We ran OFR2 on InAuNiSn (P3m1) ((11-20) biaxial strain, ε = +1.5%) (remark: doubtful) and found that its energy relative to the unstrained cell is 3.345 meV/atom.

When beta-cobalt aluminide (+3.6% shear deformation between [110] and [001]) is calculated with MEAM (force field), the energy relative to the unstrained cell is 6.615 meV/atom and the shear stress is 5.059 GPa.

When Pt2AgAu5 (I4/mmm) (-1% uniaxial strain along [110]) is calculated with PET-OMAD-S (machine-learned potential), the energy relative to the unstrained cell is 0.261 meV/atom and the uniaxial stress, positive in tension is -0.513 GPa.

We ran PET-MAD-S 1.6 (machine-learned potential) on Ag2GeS2Te (Cmc21) (+1.5% shear deformation between [010] and [001]) and found that its energy relative to the unstrained cell is 0.267 meV/atom and its shear stress is 0.193 GPa.

When CdI2-type SiS2 (P-3m1) (+3% biaxial strain in the (0001) plane, other dimensions held) is calculated with LDA, the energy relative to the unstrained cell is 23.46 meV/atom and the mean in-plane stress, positive in tension is 6.695 GPa.

We ran r2SCAN on wurtzite magnesium selenide (under uniaxial strain of +1.5% in the [11-20] direction, other dimensions fixed) and found that its energy relative to the unstrained cell is 1.329 meV/atom and its uniaxial stress, positive in tension is 1.107 GPa.

When orthorhombic tridymite (silica) (C2221) ([001] axis strained uniaxially by -1%) is calculated with Vashishta (force field), the energy relative to the unstrained cell is 0.185 meV/atom and the uniaxial stress, positive in tension is -0.408 GPa.

When GeSi4C4Sn (I-4) (+0.75% uniaxial strain along [001]) is calculated with PBEsol, the energy relative to the unstrained cell is 0.507 meV/atom and the uniaxial stress, positive in tension is 1.669 GPa.

When lithium oxide (P42/mnm) (under uniaxial strain of +1.5% in the [100] direction, other dimensions fixed) is calculated with PET-MAD-S 1.6 (machine-learned potential), the energy relative to the unstrained cell is 0.576 meV/atom and the uniaxial stress, positive in tension is 1.349 GPa.

We ran r2SCAN on Au2ZnSiS4 (Pmn21) ((001) biaxial strain, ε = -2.4%) and found that its energy relative to the unstrained cell is 4.055 meV/atom and its mean in-plane stress, positive in tension is -1.319 GPa.

When MoSi2-type Zr2Pd (+3% shear deformation between [110] and [001]) is calculated with EAM (force field), the energy relative to the unstrained cell is 3.816 meV/atom and the shear stress is 1.940 GPa.

When CdGaSbTe (R3m) ((0001) biaxial strain, ε = +0.75%) is calculated with LDA, the energy relative to the unstrained cell is 1.006 meV/atom and the mean in-plane stress, positive in tension is 0.705 GPa.

We ran rVV10 on Mo4STe7 (P3m1) (-3% uniaxial strain along [0001]) and found that its energy relative to the unstrained cell is 4.104 meV/atom and its uniaxial stress, positive in tension is -1.844 GPa.

We ran HISS on Pb3Sn2Se4Te (R3m) (+4.5% shear deformation between [0001] and [1-100]) (remark: doubtful: the cells may differ in a second way, such as a distortion that only some of them made, so their differences needn't come from the stated change) and found that its energy relative to the unstrained cell is 3.783 meV/atom and its shear stress is 1.437 GPa.

We ran MACE-MPA-0+D3(BJ) (machine-learned potential) on alpha-PbO2-type tin dioxide (Pbcn) (+1.8% shear deformation between [010] and [100]) and found that its energy relative to the unstrained cell is 1.354 meV/atom and its shear stress is 1.995 GPa.

We ran rVV10 on FeSi-type ruthenium monosilicide ([001] axis strained uniaxially by -3%) and found that its energy relative to the unstrained cell is 7.118 meV/atom and its uniaxial stress, positive in tension is -5.888 GPa.